* VMnGaC (P-3m1), Co-for-Mn substitution (Co_Mn), 1 of 8 replaced: PBEsol average DOS within approximately ±0.4 eV of the Fermi level 0.592 states/eV per atom, spin polarization around the Fermi energy -3.01 %, cell spin magnetic moment 15.51 μB, largest on-site spin moment 1.987 μB
* TiNiP (Pnma): r2SCAN average DOS within approximately ±0.4 eV of the Fermi level 0.636 states/eV per atom
* YPd2Au8, (100)-oriented slab, around 7 Å in thickness, indices relative to the ordered structure's axes, outermost Au exchanged for Cu: HSE06 (remark: doubtful) workfunction 4.61 eV
* orthorhombic LaTaO4, Rh-for-Ta substitution (RhTa), 1 of 4 replaced: r2SCAN cell spin magnetic moment 2 μB, largest on-site spin moment 1.060 μB
* LaYRh2Ge4 (C2/m), Pb-for-Ge substitution (PbGe) (site 2 of 3), 1 of 16 replaced: r2SCAN+SOC average DOS within approximately ±0.4 eV of the Fermi level 0.391 states/eV per atom
* (010) Pd3Sb2 surface (Ibam), 21.7 Å thin film: HSE06 workfunction 4.56 eV
* TaMoCo4 (C2/m), neutral Co antisite on the Mo site (CoMo), supercell of 36 atoms: r2SCAN+rVV10 average DOS within approximately ±0.4 eV of the Fermi level 1.090 states/eV per atom, spin polarization around the Fermi energy -20.58 %, cell spin magnetic moment 46.56 μB, largest on-site spin moment 1.886 μB
* ordered MoS1.2Se0.8 (Cm): rVV10 bulk modulus K 53 GPa
* Na2PtTe2 (Cmc21): r2SCAN+SOC orientationally averaged effective hole mass (harmonic average) 0.788 m₀
* In2TeS (R3m), sheet, 3 layers: TASK (remark: doubtful) electron affinity (EA) 4.94 eV
* NiTeO2 (R-3m), C substituting for O, 1 in 16: r2SCAN (remark: doubtful) substitutional energy 4.90 eV
* Ni7In3 (C2/m): PBEsol bulk modulus K 168 GPa
* Ni4Al (Imma): PBEsol magnetic moment per atom 0.10 μB/atom
* stannite Cu2ZnGeS4, Pb-for-Ge substitution (PbGe), 1 of 4 replaced: r2SCAN lattice parameter a 5.328 Å, unit-cell edge length c 10.72 Å, ⟨d⟩ from the doped site to its 4 NNs 2.534 Å, ΔV/V (per-atom volumes) 2.751 %
* ordered Sn0.125Si0.875C (R3m), P-for-Si substitution (PSi) (site 3 of 7), P doping level: 4.76%: GFN1-xTB (tight binding) calculated maximum gap around the Fermi energy 1.388 eV, calculated energy separation between the highest filled and lowest empty states 0.000 eV
* Hf2V3Fe (P63/mmc), (10-10) surface, 4.4 Å film: HSEsol workfunction 3.62 eV
* FeSeO4 (Pmn21): LDA (remark: not the ground state) largest on-site spin moment 3.506 μB
* Cs2TaClBr5 (I4mm), Bi-for-Ta substitution (BiTa), 1 of 4 replaced: optB86b-vdW average DOS within approximately ±0.4 eV of the Fermi level 0.623 states/eV per atom
* La3CoAl3Si2, (10-10)-oriented slab, around 12 Å in thickness, indices relative to the ordered structure's axes, outermost La exchanged for Sc: HSE06 average DOS within approximately ±0.2 eV of the Fermi level 0.420 states/eV per atom
* WCr4Ga (F-43m), Sb-for-Cr substitution (SbCr), 1 of 16 replaced: revTPSS average DOS within approximately ±0.4 eV of the Fermi level 0.680 states/eV per atom
* (110) Ta3Mo4Cr surface (P4/mmm), 8.9 Å thin film: HSE06 calculated band gap 0.00 eV
* Sc5NiAg4, (110)-oriented slab, around 9 Å in thickness, indices relative to the ordered structure's axes, outermost Ag exchanged for Cu: r2SCAN workfunction 3.33 eV
* Ga6N2PAs3 (P1), neutral Ga vacancy (VGa) (site 5 of 6), pure-element reservoirs, 24-atom supercell: r2SCAN E_f 3.05 eV
* SrBi2O4 (R-3m), Ge substituting for Bi, 1 in 8: r2SCAN+D3(BJ) ⟨dNN⟩ at the dopant site 1.728 Å, ΔV/V (per-atom volumes) -4.497 %